| crystal | symmetry | system | theory | result | experimental value |
|---|---|---|---|---|---|
| Ba2N | No. 166 | strained +4.5% in shear between [11-20] and [0001] | revPBE | near-Fermi-level density of states (DOS, window half-width ≈ 0.2 eV) 0.512 states/eV per atom; Fermi velocity averaged over the Fermi surface 3.226 10⁵ m/s; energy difference ΔE with respect to the unstrained lattice 0.800 meV per atom; shear stress 0.175 GPa | - |
| L12 LaPd3 | No. 221 | (001)-plane biaxial strain: -2.4% | r²SCAN | near-Fermi-level density of states (DOS, window half-width ≈ 0.2 eV) 0.228 states/eV per atom; Fermi velocity averaged over the Fermi surface 7.895 10⁵ m/s; direction-averaged ωp 4.657 eV; ωp (basal plane) 4.617 eV; Drude plasma energy ħω_p along the c axis 4.735 eV; direction-averaged ρλ 18.74 10⁻¹⁶ Ω m² | - |
| TiTaC2 | No. 166 | - | r²SCAN | near-Fermi-level density of states (DOS, window half-width ≈ 0.2 eV) 0.284 states/eV per atom; Fermi velocity averaged over the Fermi surface 7.135 10⁵ m/s; direction-averaged ωp 6.329 eV; ωp (basal plane) 6.275 eV; Drude plasma energy ħω_p along the c axis 6.436 eV; direction-averaged ρλ 9.522 10⁻¹⁶ Ω m² | - |
| WMoGe2Si2 | P4mm | - | PBEsol | near-Fermi-level density of states (DOS, window half-width ≈ 0.2 eV) 0.148 states/eV per atom; Voigt–Reuss–Hill shear modulus 169.4 GPa; Young's modulus (Voigt–Reuss–Hill average) 398.3 GPa; c11 386.2 GPa; c12 120.0 GPa; c13 96.66 GPa | - |
| ordered Ta0.5Nb0.5C | No. 123 | - | LDA | near-Fermi-level density of states (DOS, window half-width ≈ 0.2 eV) 0.323 states/eV per atom; Fermi velocity averaged over the Fermi surface 8.729 10⁵ m/s | - |
| beta-LiAl | No. 227 | +3% [111] uniaxial strain, lateral dimensions fixed | PBE+D4 | near-Fermi-level density of states (DOS, window half-width ≈ 0.2 eV) 0.176 states/eV per atom; Fermi velocity averaged over the Fermi surface 5.748 10⁵ m/s; energy difference ΔE with respect to the unstrained lattice 4.949 meV per atom; uniaxial normal stress (compression negative) 3.423 GPa | - |
| shandite-type Ni3Sn2S2 | No. 166 | (0001)-plane biaxial strain: +1.5% | LDA | near-Fermi-level density of states (DOS, window half-width ≈ 0.2 eV) 0.476 states/eV per atom; energy difference ΔE with respect to the unstrained lattice 2.989 meV per atom; ⟨σ∥⟩ (tension positive) 2.123 GPa | - |
| TiNb3 | No. 123 | - | PBEsol | near-Fermi-level density of states (DOS, window half-width ≈ 0.2 eV) 1.685 states/eV per atom; Fermi velocity averaged over the Fermi surface 3.872 10⁵ m/s; Voigt–Reuss–Hill shear modulus 15.65 GPa; Young's modulus (Voigt–Reuss–Hill average) 45.47 GPa; c11 224.7 GPa; c12 131.1 GPa | Ti0.25Nb0.75 (alloy, Im-3m): Young's modulus = 104 GPa (298 K, dynamic impact) |
| NiCu2Hg | No. 123 | - | LDA (VWN) | near-Fermi-level density of states (DOS, window half-width ≈ 0.2 eV) 0.312 states/eV per atom; Fermi velocity averaged over the Fermi surface 5.755 10⁵ m/s | - |
| CaPd2Si2 | I4/mmm | on the lattice of CaNi2Si2 | PBE | near-Fermi-level density of states (DOS, window half-width ≈ 0.2 eV) 0.530 states/eV per atom | - |
| MoCo2Al | No. 123 | lattice parameters set to NbCo2Al values | LDA | near-Fermi-level density of states (DOS, window half-width ≈ 0.2 eV) 0.559 states/eV per atom; Fermi velocity averaged over the Fermi surface 3.502 10⁵ m/s | - |
| rutile RuO2 | - | - | PBE | near-Fermi-level density of states (DOS, window half-width ≈ 0.2 eV) 0.559 states/eV per atom | - |
| Ta2WRu | No. 123 | - | LDA | near-Fermi-level density of states (DOS, window half-width ≈ 0.2 eV) 0.448 states/eV per atom | - |
| SrZn5 | No. 191 | lattice parameters set to SrAg5 values | PBE | near-Fermi-level density of states (DOS, window half-width ≈ 0.2 eV) 0.465 states/eV per atom | - |
| B11 ZrAg | P4/nmm | - | r²SCAN | near-Fermi-level density of states (DOS, window half-width ≈ 0.2 eV) 0.539 states/eV per atom; Fermi velocity averaged over the Fermi surface 5.056 10⁵ m/s; direction-averaged ωp 4.494 eV; ωp (basal plane) 4.637 eV; Drude plasma energy ħω_p along the c axis 4.192 eV; direction-averaged ρλ 13.36 10⁻¹⁶ Ω m² | - |
| AlB2-type ZrB2 | No. 191 | at 5 GPa | WC | near-Fermi-level density of states (DOS, window half-width ≈ 0.2 eV) 0.101 states/eV per atom | - |